With hybrid DFT (HSE06), we obtain for the complex formed by a H interstitial defect and a B substitutional on Si in sinoite (Si2N2O) (charge -1, spin 1/2, about C1 symmetry, nucleus: Si with 1 O at 1.63 Å and 3 N at 1.72 to 1.73 Å, 2.84 Å from the atom with the most spin) (remark: this charge is never the stable one) a net spin on the atom (in its Voronoi cell) of -0.001 electrons and a net p spin on the atom (in its PAW sphere) of -0.001 electrons.
With hybrid DFT (HSE06), we obtain for the Te–vacancy pair in Si (charge -1, spin 1/2, about Cs symmetry, nucleus: Si with 3 Si at 2.35 to 2.36 Å and 1 Te at 2.62 Å, 4.52 Å from the atom with the most spin, mean of 2 alike) a net spin on the atom (in its Voronoi cell) of 0.022 electrons, a net s spin on the atom (in its PAW sphere) of 0.001 electrons and a net p spin on the atom (in its PAW sphere) of 0.010 electrons.
With PBEsol on HSE06 geometries, we obtain for a Ge-site vacancy in zincblende Si0.5Ge0.5 (an ordered alloy, charge -2, spin 1, about D2d symmetry, nucleus: Ge with 4 Si at 2.40 to 2.42 Å, 6.37 Å from the atom with the most spin, mean of 4 alike) (remark: a lower, rearranged state exists; the state is in doubt) a net spin on the atom (in its Voronoi cell) of 0.015 electrons.
With hybrid DFT (HSE06), we obtain for a Cu substitutional on Al in α-Al2O3 (charge +1, spin 1/2, about C1 symmetry, nucleus: Cu with 6 O at 1.86 to 1.99 Å, part of the defect and with the most spin) a net spin on the atom (in its Voronoi cell) of 0.501 electrons, a net s spin on the atom (in its PAW sphere) of -0.007 electrons, a net p spin on the atom (in its PAW sphere) of -0.008 electrons and a net d spin on the atom (in its PAW sphere) of 0.516 electrons.